With DFT-PBEsol, we obtain for the (110) surface of ScAg2Al in Fm-3m (6.9 Å film) an avg. NN distance r_NN of 2.773 angstrom, a z_max − z_min of the slab's atomic positions of 4.809 angstrom and a minimum interatomic distance of 2.735 angstrom.

Calculations on the (11-20) surface of TiNbCN in P3m1 (7.4 Å film) with DFT-PBEsol yield an avg. NN distance r_NN of 2.057 angstrom, a z_max − z_min of the slab's atomic positions of 5.795 angstrom and a minimum interatomic distance of 1.932 angstrom.

Calculations on the (112̄0) surface of hexagonal NbP in P6̄m2 (thickness t = 4.9 Å) with DFT-r2SCAN yield an avg. NN distance r_NN of 2.500 angstrom, a z_max − z_min of the slab's atomic positions of 3.619 angstrom and a minimum interatomic distance of 2.481 angstrom.

Calculations on the (112̄0) surface of trigonal Mg₃SSe₂ in P3m1 (thickness t = 4.2 Å) with DFT-PBE yield an avg. NN distance r_NN of 2.443 angstrom, a z_max − z_min of the slab's atomic positions of 2.562 angstrom and a minimum interatomic distance of 2.374 angstrom.

Calculations on the (0 1 0) surface of monoclinic PdSeS in P2₁/c (thickness t = 11.5 Å) with DFT-PBEsol yield an avg. NN distance r_NN of 2.266 angstrom, a z_max − z_min of the slab's atomic positions of 10.58 angstrom and a minimum interatomic distance of 2.080 angstrom.

Calculations on the (0 1 0) surface of orthorhombic TiCoSi₄ in Amm2 (thickness t = 5.2 Å) with DFT-r2SCAN yield an avg. NN distance r_NN of 2.373 angstrom and a minimum interatomic distance of 2.273 angstrom.

With DFT (LDA), we obtain for the (1 1 0) surface of schiavinatoite (BNbO₄) (thickness t = 4.4 Å) an avg. NN distance r_NN of 1.566 angstrom, a z_max − z_min of the slab's atomic positions of 3.940 angstrom and a minimum interatomic distance of 1.465 angstrom.

With DFT-PBE, we obtain for a (001) film of In (about 14 Å thick, with Al for the outermost In) an avg. NN distance r_NN of 3.198 angstrom, a thickness d from the bottommost to the topmost atom of 10.97 angstrom and a shortest interatomic distance between a substituted site and the remainder of the film of 3.104 angstrom.

Calculations on the (101̄0) surface of trigonal PdCo₂Si₆ in P3̄m1 (thickness t = 6.5 Å) with DFT-r2SCAN yield an avg. NN distance r_NN of 2.281 angstrom, a z_max − z_min of the slab's atomic positions of 5.495 angstrom and a minimum interatomic distance of 2.217 angstrom.

With DFT-PBEsol, we obtain for a (001) film of MoCo2B4 (about 12 Å thick, with Fe for the outermost Co) an avg. NN distance r_NN of 1.933 angstrom, a thickness d from the bottommost to the topmost atom of 10.73 angstrom and a shortest interatomic distance between a substituted site and the remainder of the film of 2.017 angstrom.

Calculations on the (0 1 0) surface of orthorhombic WRuO₄ in Cmmm (thickness t = 10.3 Å) with DFT-PBEsol yield an avg. NN distance r_NN of 1.942 angstrom, a z_max − z_min of the slab's atomic positions of 9.542 angstrom and a minimum interatomic distance of 1.924 angstrom.

Calculations on the (1 1 1) surface of Pd (thickness t = 13.4 Å) with DFT-PBEsol yield an avg. NN distance r_NN of 2.737 angstrom, a z_max − z_min of the slab's atomic positions of 11.20 angstrom and a minimum interatomic distance of 2.735 angstrom.

With DFT-r2SCAN, we obtain for the (0 1 0) surface of orthorhombic Pb₃SSe₂ in Immm (thickness t = 12.1 Å) an avg. NN distance r_NN of 2.808 angstrom, a z_max − z_min of the slab's atomic positions of 9.175 angstrom and a minimum interatomic distance of 2.714 angstrom.

Calculations on the (1 0 0) surface of tetragonal HfTiO₄ in I4̄m2 (thickness t = 5.8 Å) with DFT-PBEsol yield an avg. NN distance r_NN of 1.883 angstrom, a z_max − z_min of the slab's atomic positions of 4.763 angstrom and a minimum interatomic distance of 1.739 angstrom.

Calculations on the (1 0 0) surface of tetragonal ScTaO₄ in I4̄m2 (thickness t = 3.9 Å) with DFT-r2SCAN yield an avg. NN distance r_NN of 1.936 angstrom, a z_max − z_min of the slab's atomic positions of 3.214 angstrom and a minimum interatomic distance of 1.823 angstrom.

Calculations on a (112̄0)-cut slab of Ge₃C (roughly 7 Å in thickness, outermost Ge sites occupied by Si) with DFT-PBE yield an avg. NN distance r_NN of 2.086 angstrom, a thickness d from the bottommost to the topmost atom of 6.711 angstrom and a shortest interatomic distance between a substituted site and the remainder of the film of 2.412 angstrom.